Computed values

compound & space group & case & functional & remark & result \\
\hline
reaction Ti(N(CH3)2)2Cl2* → Ti(CH3NCH2)(N(CH3)2)Cl2* + H* on Si-terminated C54-TiSi2(111) precovered with 5.1 I per nm² & - & periodic surface cell of 1.36 square nanometres & harmonic transition-state theory on RPBE//rev-vdW-DF2 & may be too fast, as any rise to the separated fragments isn't counted & log10 of the reactive sticking coefficient at 300 °C, neglecting site blocking by the layer -22.4 \\
monoclinic zirconium(IV) oxide & - & titanium–silicon defect pair (TiZr–SiZr), charge -1, spin 1/2, about C1 symmetry, nucleus: Zr with 7 O at 2.06 to 2.29 Å, 3.34 Å from the atom with the most spin & DD-PBE0 on HSE06 geometries & not checked against measurements & e²qQ/h (⁹¹Zr) -22.0 MHz \\
added Au atom in a-TaN & - & relaxed from the largest voids, site-averaged & r2SCAN & this method missed its lab check; a learned potential made the glass; an estimate, as the glass settled further at some sites; a lower path may be missing; single hops understate the barrier to diffusion & saddle-point energy of the lowest-barrier hop relative to bulk Au 4.05 eV \\
niobium diboride (NbB2) & No. 191 & oxygen hopping between interstitial positions, direction of maximum diffusivity, which lies in the (001) plane & r²SCAN+rVV10 + harmonic transition-state theory on rescaled r²SCAN geometries and vibrations & not checked against measurements; the real crystal is probably full of vacancies, unlike this ideal one; most of the impurity would be trapped at vacancies, so a measured diffusivity would be lower & common logarithm of the diffusion constant in m² s⁻¹ at 100 °C -19.5; common logarithm of the diffusion constant in m² s⁻¹ at 400 °C -13.9; common logarithm of the diffusion constant in m² s⁻¹ at 800 °C -11.2; activation energy for diffusion from the Arrhenius slope at 400 °C 0.93 eV; log10 of the diffusion pre-exponential factor D_0 (m²/s) at 400 °C -6.9 \\